1. β-Ga2O3 (C2/m), In on Ga's site next to a vacancy of O, charge +1, spin 1/2, on the Ga site with 4 O at a mean 1.84 Å and the O site with 3 Ga at a mean 1.91 Å, about Cs symmetry: r²SCAN on HSE06 geometries (remark: this charge is never the stable one) net spin on all the Ga atoms 0.17 electrons, net spin on all the In atoms 0.42 electrons, net spin on all the O atoms 0.41 electrons
2. alpha-GaN, Ta on the Ga site ($\mathrm{Ta_{Ga}}$), Q = +1, S = 1/2, point group ~Cs: PBEsol on HSE06 geometries net spin on all the Ga atoms 0.20 electrons, net spin on all the N atoms 0.31 electrons, net spin on all the Ta atoms 0.48 electrons
3. zinc-blende GaP, vacancy-N pair ($\mathrm{V_{P}}$–$\mathrm{N_{P}}$), defect charge 0, electron spin 1/2, point symmetry ~C1: r²SCAN on HSE06 geometries (remark: this charge is never the stable one) net spin on all the Ga atoms 0.62 electrons, net spin on all the N atoms 0.08 electrons, net spin on all the P atoms 0.30 electrons
4. monoclinic ZrO2 (P21/c), Ga on Zr's site next to N on O's site, charge -1, spin 1/2, on the O site with 3 Zr at a mean 2.09 Å, about C1 symmetry: r²SCAN on HSE06 geometries (remark: this charge is never the stable one) net spin on all the Ga atoms -0.01 electrons, net spin on all the N atoms 0.88 electrons, net spin on all the O atoms 0.14 electrons, net spin on all the Zr atoms -0.01 electrons